First-principles data

We ran r2SCAN shifted to the HSE06 gap on the rubidium potassium mercury fluoride Rb2KHg2F7 [I4/mmm, No. 139] and found that its E_onset (direct absorption, α = 1/μm) is 4.80 eV, its theoretical optical absorption onset relative to E_g is 1.78 eV, its E_onset (direct absorption, α = 10/μm) is 5.17 eV, its α at 589 nm (direct transitions only) is 0.00 per μm and its theoretical maximum power conversion efficiency of a 0.5 μm thick solar cell from direct absorption is 0.0 %. We ran r2SCAN+rVV10 shifted to the HSE06 gap on CsMgAsCl6 [P312, No. 149] and found that its E_onset (direct absorption, α = 1/μm) is 4.59 eV, its theoretical optical absorption onset relative to E_g is 0.05 eV, its E_onset (direct absorption, α = 10/μm) is 4.60 eV, its α at 589 nm (direct transitions only) is 0.00 per μm and its theoretical maximum power conversion efficiency of a 0.5 μm thick solar cell from direct absorption is 0.0 %. When the lanthanum tantalum oxide LaTa3O9 [Pnma, No. 62] is calculated with r2SCAN shifted to the HSE06 gap, the E_onset (direct absorption, α = 1/μm) is 4.66 eV, the theoretical optical absorption onset relative to E_g is 0.33 eV, the E_onset (direct absorption, α = 10/μm) is 5.08 eV, the α at 589 nm (direct transitions only) is 0.00 per μm and the theoretical maximum power conversion efficiency of a 0.5 μm thick solar cell from direct absorption is 0.0 %. We ran r2SCAN+U shifted to the HSE06 gap on CuCo2(PO4)2 [P-1, No. 2] and found that its E_onset (direct absorption, α = 1/μm) is 3.69 eV, its theoretical optical absorption onset relative to E_g is 0.30 eV, its E_onset (direct absorption, α = 10/μm) is 4.09 eV, its α at 589 nm (direct transitions only) is 0.00 per μm and its theoretical maximum power conversion efficiency of a 0.5 μm thick solar cell from direct absorption is 0.7 %. When ordered Hf0.5Zr0.5O2 [P-4m2, No. 115] is calculated with r2SCAN shifted to the HSE06 gap, the E_onset (direct absorption, α = 1/μm) is 6.04 eV, the theoretical optical absorption onset relative to E_g is 0.08 eV, the E_onset (direct absorption, α = 10/μm) is 6.22 eV, the α at 589 nm (direct transitions only) is 0.00 per μm and the theoretical maximum power conversion efficiency of a 0.5 μm thick solar cell from direct absorption is 0.0 %. We ran r2SCAN+rVV10 shifted to the HSE06 gap on C20H13N3S [P-1] and found that its E_onset (direct absorption, α = 1/μm) is 3.18 eV, its theoretical optical absorption onset relative to E_g is 0.01 eV, its E_onset (direct absorption, α = 10/μm) is 3.26 eV, its α at 589 nm (direct transitions only) is 0.00 per μm and its theoretical maximum power conversion efficiency of a 0.5 μm thick solar cell from direct absorption is 3.0 %. We ran r2SCAN+rVV10 shifted to the HSE06 gap on C24H19NO5S [P1, No. 1] and found that its E_onset (direct absorption, α = 1/μm) is 3.78 eV, its theoretical optical absorption onset relative to E_g is 0.11 eV, its E_onset (direct absorption, α = 10/μm) is 4.16 eV, its α at 589 nm (direct transitions only) is 0.00 per μm and its theoretical maximum power conversion efficiency of a 0.5 μm thick solar cell from direct absorption is 0.3 %. When Rb2HfGe3O9 [P63/m] is calculated with r2SCAN shifted to the HSE06 gap, the E_onset (direct absorption, α = 1/μm) is 5.95 eV, the theoretical optical absorption onset relative to E_g is 0.42 eV, the E_onset (direct absorption, α = 10/μm) is 6.65 eV, the α at 589 nm (direct transitions only) is 0.00 per μm and the theoretical maximum power conversion efficiency of a 0.5 μm thick solar cell from direct absorption is 0.0 %. When Na2MgGeBr6 [R3] is calculated with r2SCAN+rVV10 shifted to the HSE06 gap, the E_onset (direct absorption, α = 1/μm) is 4.13 eV, the theoretical optical absorption onset relative to E_g is 0.19 eV, the E_onset (direct absorption, α = 10/μm) is 4.17 eV, the α at 589 nm (direct transitions only) is 0.00 per μm and the theoretical maximum power conversion efficiency of a 0.5 μm thick solar cell from direct absorption is 0.0 %. We ran r2SCAN shifted to the HSE06 gap on CaZrGeO5 [C2/c, No. 15] and found that its E_onset (direct absorption, α = 1/μm) is 5.94 eV, its theoretical optical absorption onset relative to E_g is 0.27 eV, its E_onset (direct absorption, α = 10/μm) is 6.58 eV, its α at 589 nm (direct transitions only) is 0.00 per μm and its theoretical maximum power conversion efficiency of a 0.5 μm thick solar cell from direct absorption is 0.0 %. We ran r2SCAN+U shifted to the HSE06 gap on the calcium magnesium nickel oxide CaMg14NiO16 [P4/mmm, No. 123] and found that its E_onset (direct absorption, α = 1/μm) is 5.66 eV, its theoretical optical absorption onset relative to E_g is 0.13 eV, its E_onset (direct absorption, α = 10/μm) is 5.70 eV, its α at 589 nm (direct transitions only) is 0.00 per μm and its theoretical maximum power conversion efficiency of a 0.5 μm thick solar cell from direct absorption is 0.0 %. We ran r2SCAN+rVV10 shifted to the HSE06 gap on stannous sulfate [P-1, No. 2] and found that its E_onset (direct absorption, α = 1/μm) is 4.53 eV, its theoretical optical absorption onset relative to E_g is 0.06 eV, its E_onset (direct absorption, α = 10/μm) is 5.18 eV, its α at 589 nm (direct transitions only) is 0.00 per μm and its theoretical maximum power conversion efficiency of a 0.5 μm thick solar cell from direct absorption is 0.0 %. We ran r2SCAN shifted to the HSE06 gap on Nd3BiO4Cl4 [Pmm2, No. 25] (remark: 4f levels left out) and found that its E_onset (direct absorption, α = 1/μm) is 5.03 eV, its theoretical optical absorption onset relative to E_g is 0.10 eV, its E_onset (direct absorption, α = 10/μm) is 5.72 eV, its α at 589 nm (direct transitions only) is 0.00 per μm and its theoretical maximum power conversion efficiency of a 0.5 μm thick solar cell from direct absorption is 0.0 %. When KCaSmBr6 [P-31c] is calculated with r2SCAN+rVV10 shifted to the HSE06 gap (remark: 4f levels left out), the E_onset (direct absorption, α = 1/μm) is 5.61 eV, the theoretical optical absorption onset relative to E_g is 0.08 eV, the E_onset (direct absorption, α = 10/μm) is 5.71 eV, the α at 589 nm (direct transitions only) is 0.00 per μm and the theoretical maximum power conversion efficiency of a 0.5 μm thick solar cell from direct absorption is 0.0 %. We ran r2SCAN shifted to the HSE06 gap on the rubidium neptunium fluoride Rb3NpF7 [Cm, No. 8] and found that its E_onset (direct absorption, α = 1/μm) is 7.12 eV, its theoretical optical absorption onset relative to E_g is 2.86 eV, its E_onset (direct absorption, α = 10/μm) is 7.43 eV, its α at 589 nm (direct transitions only) is 0.00 per μm and its theoretical maximum power conversion efficiency of a 0.5 μm thick solar cell from direct absorption is 0.0 %. When Rb3TlO3 [P21/c] is calculated with r2SCAN shifted to the HSE06 gap, the E_onset (direct absorption, α = 1/μm) is 2.94 eV, the theoretical optical absorption onset relative to E_g is 0.09 eV, the E_onset (direct absorption, α = 10/μm) is 3.38 eV, the α at 589 nm (direct transitions only) is 0.00 per μm and the theoretical maximum power conversion efficiency of a 0.5 μm thick solar cell from direct absorption is 5.4 %. When the tin technetium fluoride SnTcF6 [R-3, No. 148] is calculated with r2SCAN shifted to the HSE06 gap, the E_onset (direct absorption, α = 1/μm) is 3.76 eV, the theoretical optical absorption onset relative to E_g is 0.02 eV, the E_onset (direct absorption, α = 10/μm) is 3.89 eV, the α at 589 nm (direct transitions only) is 0.00 per μm and the theoretical maximum power conversion efficiency of a 0.5 μm thick solar cell from direct absorption is 0.3 %. When C9H11Cu2N15 [P-1, No. 2] is calculated with r2SCAN+rVV10 shifted to the HSE06 gap, the E_onset (direct absorption, α = 1/μm) is 3.17 eV, the theoretical optical absorption onset relative to E_g is 0.04 eV, the E_onset (direct absorption, α = 10/μm) is 3.26 eV, the α at 589 nm (direct transitions only) is 0.00 per μm and the theoretical maximum power conversion efficiency of a 0.5 μm thick solar cell from direct absorption is 3.0 %. When KTaP2O6(P2O7) [P212121] is calculated with r2SCAN shifted to the HSE06 gap, the E_onset (direct absorption, α = 1/μm) is 5.50 eV, the theoretical optical absorption onset relative to E_g is 0.03 eV, the E_onset (direct absorption, α = 10/μm) is 5.56 eV, the α at 589 nm (direct transitions only) is 0.00 per μm and the theoretical maximum power conversion efficiency of a 0.5 μm thick solar cell from direct absorption is 0.0 %. We ran r2SCAN+U+rVV10 shifted to the HSE06 gap on the magnesium iron bromide MgFeBr4 [C2/m, No. 12] and found that its E_onset (direct absorption, α = 1/μm) is 3.67 eV, its theoretical optical absorption onset relative to E_g is 0.44 eV, its E_onset (direct absorption, α = 10/μm) is 4.98 eV, its α at 589 nm (direct transitions only) is 0.00 per μm and its theoretical maximum power conversion efficiency of a 0.5 μm thick solar cell from direct absorption is 1.2 %. When the potassium erbium thulium selenide K3ErTm2Se6 [C2/m, No. 12] is calculated with r2SCAN+rVV10 shifted to the HSE06 gap (remark: 4f levels left out), the E_onset (direct absorption, α = 1/μm) is 3.68 eV, the theoretical optical absorption onset relative to E_g is 0.92 eV, the E_onset (direct absorption, α = 10/μm) is 3.76 eV, the α at 589 nm (direct transitions only) is 0.00 per μm and the theoretical maximum power conversion efficiency of a 0.5 μm thick solar cell from direct absorption is 0.5 %. When TlCoFeF6 [P-1] is calculated with r2SCAN+U shifted to the HSE06 gap, the E_onset (direct absorption, α = 1/μm) is 2.85 eV, the theoretical optical absorption onset relative to E_g is 0.07 eV, the E_onset (direct absorption, α = 10/μm) is 5.04 eV, the α at 589 nm (direct transitions only) is 0.00 per μm and the theoretical maximum power conversion efficiency of a 0.5 μm thick solar cell from direct absorption is 3.5 %. We ran r2SCAN shifted to the HSE06 gap on CsCoIO6 [P312] and found that its E_onset (direct absorption, α = 1/μm) is 3.12 eV, its theoretical optical absorption onset relative to E_g is 0.01 eV, its E_onset (direct absorption, α = 10/μm) is 3.49 eV, its α at 589 nm (direct transitions only) is 0.00 per μm and its theoretical maximum power conversion efficiency of a 0.5 μm thick solar cell from direct absorption is 3.0 %. We ran r2SCAN shifted to the HSE06 gap on MgZnS2 [I-42d] and found that its E_onset (direct absorption, α = 1/μm) is 3.96 eV, its theoretical optical absorption onset relative to E_g is 0.02 eV, its E_onset (direct absorption, α = 10/μm) is 4.95 eV, its α at 589 nm (direct transitions only) is 0.00 per μm and its theoretical maximum power conversion efficiency of a 0.5 μm thick solar cell from direct absorption is 0.0 %. We ran r2SCAN+rVV10 shifted to the HSE06 gap on Cs3VO3Se [P2_1/m, No. 11] and found that its E_onset (direct absorption, α = 1/μm) is 4.08 eV, its theoretical optical absorption onset relative to E_g is 0.10 eV, its E_onset (direct absorption, α = 10/μm) is 4.14 eV, its α at 589 nm (direct transitions only) is 0.00 per μm and its theoretical maximum power conversion efficiency of a 0.5 μm thick solar cell from direct absorption is 0.0 %. When Ba3Ho2Cu2PtO10 [C2/m, No. 12] is calculated with r2SCAN shifted to the HSE06 gap (remark: 4f levels left out), the E_onset (direct absorption, α = 1/μm) is 3.51 eV, the theoretical optical absorption onset relative to E_g is 0.05 eV, the E_onset (direct absorption, α = 10/μm) is 3.53 eV, the α at 589 nm (direct transitions only) is 0.00 per μm and the theoretical maximum power conversion efficiency of a 0.5 μm thick solar cell from direct absorption is 1.1 %. We ran r2SCAN shifted to the HSE06 gap on monoclinic ScOF [P21/c] and found that its E_onset (direct absorption, α = 1/μm) is 6.54 eV, its theoretical optical absorption onset relative to E_g is 0.14 eV, its E_onset (direct absorption, α = 10/μm) is 6.63 eV, its α at 589 nm (direct transitions only) is 0.00 per μm and its theoretical maximum power conversion efficiency of a 0.5 μm thick solar cell from direct absorption is 0.0 %. We ran r2SCAN+rVV10 shifted to the HSE06 gap on Ca2Al(OH)6I·2H2O [P1] and found that its E_onset (direct absorption, α = 1/μm) is 5.66 eV, its theoretical optical absorption onset relative to E_g is 0.13 eV, its E_onset (direct absorption, α = 10/μm) is 6.07 eV, its α at 589 nm (direct transitions only) is 0.00 per μm and its theoretical maximum power conversion efficiency of a 0.5 μm thick solar cell from direct absorption is 0.0 %. We ran r2SCAN+rVV10 shifted to the HSE06 gap on the cesium potassium calcium iodide CsKCaI4 [I4mm, No. 107] and found that its E_onset (direct absorption, α = 1/μm) is 5.04 eV, its theoretical optical absorption onset relative to E_g is 0.40 eV, its E_onset (direct absorption, α = 10/μm) is 5.42 eV, its α at 589 nm (direct transitions only) is 0.00 per μm and its theoretical maximum power conversion efficiency of a 0.5 μm thick solar cell from direct absorption is 0.0 %. When Bi3AlMo2O12 [C2/c] is calculated with r2SCAN shifted to the HSE06 gap, the E_onset (direct absorption, α = 1/μm) is 3.83 eV, the theoretical optical absorption onset relative to E_g is 0.04 eV, the E_onset (direct absorption, α = 10/μm) is 3.88 eV, the α at 589 nm (direct transitions only) is 0.00 per μm and the theoretical maximum power conversion efficiency of a 0.5 μm thick solar cell from direct absorption is 0.2 %. When tantalum pentoxide [C2/m, No. 12] is calculated with r2SCAN shifted to the HSE06 gap, the E_onset (direct absorption, α = 1/μm) is 4.91 eV, the theoretical optical absorption onset relative to E_g is 0.20 eV, the E_onset (direct absorption, α = 10/μm) is 5.28 eV, the α at 589 nm (direct transitions only) is 0.00 per μm and the theoretical maximum power conversion efficiency of a 0.5 μm thick solar cell from direct absorption is 0.0 %. We ran r2SCAN+U+rVV10 shifted to the HSE06 gap on the cesium sodium cobalt bromide CsNaCoBr4 [P2_1/m, No. 11] and found that its E_onset (direct absorption, α = 1/μm) is 4.30 eV, its theoretical optical absorption onset relative to E_g is 0.10 eV, its E_onset (direct absorption, α = 10/μm) is 4.52 eV, its α at 589 nm (direct transitions only) is 0.00 per μm and its theoretical maximum power conversion efficiency of a 0.5 μm thick solar cell from direct absorption is 0.0 %.